1. monoclinic CuF6FeTl (space group C2): r2SCAN+U site moments (Cu) -0.77 μB, site moments (Fe) 4.03 μB
2. monoclinic F8Np2Tl (space group C2/m): r²SCAN site moments (Np) 3.06 μB
3. cubic Co3MnN (space group Pm-3m): r²SCAN site moments (Mn) 3.88 μB, site moments (Co) 1.46 μB, site moments (N) 0.16 μB
4. rhombohedral Li4MnSe8U3 (space group R-3m): r²SCAN site moments (Mn) -4.48 μB, site moments (U) 2.41 μB
5. orthorhombic BrI5Pa (space group Imm2): r2SCAN+rVV10 site moments (Pa) 0.11 μB
6. Cs3Ce2YS6 (space group C2/m): r2SCAN+rVV10 site moments (Ce) 0.99 μB
7. tetragonal CrCsK2O4 (space group I-42m): r2SCAN+U site moments (Cr) 0.78 μB
8. VMn4Co10Si5 (space group R-3m): r²SCAN site moments (V) 0.21 μB